Computed values

- hydroxylated (-111) face of monoclinic-phase ZrO2 bearing 4.5 bridging OH groups per square nanometer, Zr atom (bonded to 4 N, and to 2 O of the surface) of intact adsorbed Zr(NMe2)4, surface coverage 0.75 nm⁻²: HSE06 ΔSCF on r²SCAN+rVV10 geometries (remark: its lab check passed, but had no case like this; its calibration, in a metal, may not carry over; a bond of the surface opens; less sure for a transition metal in a compound) Zr 3d5/2 BE (vs. E_vac of the adsorbate-free surface, one-point calibration to experiment) 185.57 eV